Simulation summary

Calculations on an adlayer of vtms on Al/Cu-terminated θ-CuAl2(101) (1.88 nm² cell, vtms: vinyltrimethylsilane, SiC5H12) with rev-vdW-DF2 (remark: the surface itself rearranges; a forced packing, past saturation) yield a work function at an adsorbate density of 3.7 nm⁻² of 4.00 eV, a Bader net charge per adsorbed species (mean) at 3.7/nm² of -1.07 e, a work function at an adsorbate density of 4.3 nm⁻² of 4.03 eV and a Bader net charge per adsorbed species (mean) at 4.3/nm² of -1.03 e.
With HSE06 on r2SCAN geometries, we obtain for an In atom (bonded to 6 O; 3.07 Å from the defect) at an O vacancy holding two H (charge 0; as two H on metals; the missing O was bonded to 3 In; nearest metals In at 1.8 Å, In at 2.3 Å, In at 2.4 Å, In at 3.1 Å and In at 3.3 Å) in amorphous In-Zn oxide (In:Zn = 5:1) (remark: such values missed their lab check, which had only other elements; a learned potential made the glass) a quadrupole coupling constant C_Q of ¹¹⁵In of -160 MHz.
With r2SCAN+rVV10, we obtain for MeOH adsorbed on bare anatase TiO2(001) (associative (non-dissociative) adsorption at 0.78 nm⁻²) (remark: the real surface's reconstruction is left out; the surface is metastable, as it has a lower form; at best metastable, as a reacted form is lower in r2SCAN+rVV10) a binding energy to the surface (negative if bound) of -1.11 eV.
With HSE, we obtain for Mn replacing Ga paired with an interstitial F atom in GaN (gallium mononitride) (charge -1, spin 2, about Cs symmetry, nucleus: N with 1 Mn at 1.95 Å and 3 Ga at 1.95 to 1.96 Å, 1.95 Å from the atom with the most spin) a principal component of A(¹⁴N) with the smallest absolute value of -2.54 MHz, an intermediate-magnitude principal value of the ¹⁴N hyperfine tensor of -2.70 MHz, a largest-magnitude principal value of the ¹⁴N hyperfine tensor of -4.82 MHz and a core spin-polarisation contribution to the ¹⁴N Fermi contact term of 0.41 MHz.
Calculations on an In atom (with a share of the trapped electrons; neighbours O at 2.18, 2.21, 2.21, 2.25 and 2.36 Å; nearest metal In at 2.89 Å; 3.93 Å from the defect) at interstitial H (charge -1; as a hydroxyl; nearest metals In at 2.6 Å, In at 2.7 Å, In at 2.8 Å, Zn at 3.2 Å and In at 3.2 Å) in non-crystalline In–Ga–Zn oxide with [In]:[Ga]:[Zn] = 4:1:1 with LAK ΔSCF on r2SCAN geometries (remark: not checked against measurements; a learned potential made the glass; it may ionize in a larger cell; metals trap two of the electrons, and in HSE06 such forms are almost never as stable as charge +1; without the cell's charged background, about 0.2 eV higher per unit of positive charge) yield an In 3d core-level binding energy shift relative to the In average in the defect-free film of -0.15 eV.
Calculations on an O atom (bonded to 3 Ga; 3.08 Å from the defect) at an O vacancy holding one H (charge -1; as H on metal; the missing O was bonded to 3 Ga; nearest metals Ga at 1.8 Å, Ga at 1.8 Å, Ga at 1.9 Å, Zn at 3.6 Å and Ga at 3.6 Å) in amorphous Ga-Zn-O with Ga:Zn = 5:1 with HSE06 on r2SCAN geometries (remark: such values missed their lab check; a learned potential made the glass; metals trap two of the electrons) yield a ¹⁷O quadrupole coupling constant (C_Q) of 5.59 MHz.
Calculations on Sn replacing S in cubic Zn4SeS3 (space group P-43m) (chemically ordered alloy, elemental reservoirs (Δμ_i = 0 for all species)) with HSE (remark: not checked against measurements) yield a defect formation energy at mid-gap of 4.76 eV, a preferred defect charge q with the electron chemical potential at mid-gap of 0.00 e, a formation energy in the +4 charge state with the Fermi level at the valence band maximum of 1.43 eV, a formation energy in the +2 charge state with the Fermi level at the valence band maximum of 2.62 eV, a formation energy in the +1 charge state with the Fermi level at the valence band maximum of 3.44 eV and a formation energy in the 0 charge state with the Fermi level at the valence band maximum of 4.76 eV.
Calculations on N replacing Se in ZnSe (zinc monoselenide) (charge -1, Td symmetry, local vibrational mode: the only one, 3-fold degenerate) with r²SCAN yield a harmonic vibrational frequency of 545 cm^-1, a harmonic frequency calculated in the 64-atom host supercell with one k-point of 546 cm^-1 and a localised-mode wavenumber in the harmonic approximation for ¹⁵N rather than ¹⁴N on the defect's N site of 528 cm^-1.
Calculations on Ge-for-Ir substitution in amorphous Ir45Ta55 (average over sites) with PBEsol on r2SCAN geometries (remark: not checked against measurements; a learned potential made the glass; only 2 sites gave a value; sites were chosen for an easy hop of the host's atom) yield a binding energy of the solute–V_Ir pair at neighbouring sites (positive = bound) of 0.09 eV and a barrier to jump into a neighbouring Ir vacancy of 0.64 eV.
With r²SCAN, we obtain for the Ti→W substitution at the coincident-site-lattice interface of C54 TiSi2(001) and body-centered cubic Ta(110) (1.18 nm²/solute atom, surface cells 6:15, twist θ = 10.7°, ε(Ta) = 1.6% and 0.2%, a < b < c) (remark: not checked against measurements; an idealized interface, with no sites tried inside the Ta) an E_seg,min (from a substitutional site in bulk TiSi2, negative if bound) of -0.07 eV.
With ωB97X-D3(BJ), we obtain for the TS for gas-phase protolytic ligand exchange between MoI4 and CH3CH(CH3)OH forming Mo(CH3CH(CH3)O)I3 with release of HI (on the triplet potential energy surface) a H-I distance (forming bond) of 1.73 angstrom and a Mayer bond order (MBO) of the H–I bond being formed of 0.74.
Calculations on an O atom (bonded to 1 In and 2 Ga; 2.70 Å from the defect) at an O vacancy (charge 0; the missing O was bonded to 3 Ga; nearest metals Ga at 1.6 Å, Ga at 2.5 Å, Zn at 2.6 Å, Ga at 2.6 Å and Ga at 3.3 Å) in non-crystalline In–Ga–Zn oxide with [In]:[Ga]:[Zn] = 1:3:2 with LAK on r2SCAN geometries (remark: such values missed their lab check; a learned potential made the glass; the sign means little, as η is near 1) yield a ¹⁷O quadrupole coupling constant (C_Q) of -3.25 MHz.
With TASK, we obtain for a V_N–H complex near the Al2SiO5/GaN(0001) interface (depth 1.5 Å in the GaN, Ga-polar (0001) face against Al2SiO5, interface 1) (remark: one site in one model; one charge is only metastable; includes a wider rearrangement of the stack; its depth differs with its charge; the same calculation in HSE06 missed its lab check) an ε(-1/-2) − E_VBM, GaN of 3.50 eV.
With optB88-vdW on rev-vdW-DF2 geometries, we obtain for an ordered monolayer of the phosphonic acid C6H7O3P (R-PO(OH)2 → RPO3H* + ½ H2, R = phenyl) on bare Nb(110) (5.21 molecules per nm², 2 per cell) (remark: not checked against measurements; noisy by about 0.05 eV) a WF of the uncoated surface of 4.70 eV.
Calculations on an ordered monolayer of the carboxylic acid C19H38O2 (R-COOH → RCOO* + H*, R = octadecyl, H* on a surface anion) on unmodified AlN (10-10) surface (3.24 × 10¹⁴ molecules/cm², 1 per cell) with optB88-vdW on rev-vdW-DF2 geometries (remark: this kind of calculation missed its lab check; such changes were mostly too negative) yield a ΔWF upon coating (vacuum-level offset, band bending not included) of -1.49 eV.
With rev-vdW-DF2, we obtain for the reaction AlH(iPr-amd)* → AlH* + iPr-amd* on Al-terminated Ni2Al3(10-11) (iPr-amd: N,N'-diisopropylacetamidinate) (remark: this method puts whole depositions too far uphill) a reaction energy for separately adsorbed reactants and products of -0.08 eV.